Simulation summary

B-type scandium sesquioxide, under uniaxial strain of +1.5% in the [001] direction / WC / theoretical smallest direct gap 3.742 eV; vs measured: unstrained Sc2O3 (bixbyite, Ia-3): band gap = 6.3 eV
monoclinic KRbSiF2Cl4 (No. 8) / DFT (r2SCAN) / mean electron effective mass 0.63 m_e
CaNiSi2 (C2/m) / DFT (r2SCAN) / density of states within about 0.4 eV of the Fermi level 0.310 states/eV per atom / highest zone-centre vibration of the computed cell 375.2 cm⁻¹
monoclinic ordered WReTe0.5S0.5Se3 (No. 6) / SevenNet-l3i5 (machine-learned potential) (remark: doubtful: it includes the strain energy of another functional's geometry) / energy of mixing from WReSSe3 and WReTeSe3 in the Pmn21 structure 2.927 meV/atom